Calculated properties

With LAK on r²SCAN geometries, we obtain for a Ga atom (bonded to 4 O; 3.50 Å from the defect) at an O vacancy holding one H (charge +1; as H on metal; the missing O was bonded to 1 In, 1 Ga and 2 Zn; nearest metals Ga at 1.9 Å, Zn at 2.0 Å, In at 2.3 Å, Zn at 2.6 Å and Ga at 3.5 Å) in a-InGaZnO4 (low density, 5.53 g/cc) (remark: such values missed their lab check; a learned potential made the glass) a ⁷¹Ga quadrupolar coupling constant C_Q of 12.4 MHz.